According to AMSET (on r2SCAN's bands), chalcopyrite MgSiP2 (space group I-42d) (light: sun, lifetime: 1, gap: HSE06, bands: semilocal) has an electron mobility in the cell of 413.5 cm²/Vs and a μ<sub>p</sub> in the cell of 210.3 cm²/Vs.
At the AMSET (on r2SCAN's bands) level, Al5 Cu12 In6 S24 Tl1 (space group C2, no. 5) (light: sun, lifetime: 1, gap: own, bands: semilocal) shows an electron mobility in the cell of 367.5 cm²/Vs and a μ<sub>p</sub> in the cell of 19.7 cm²/Vs.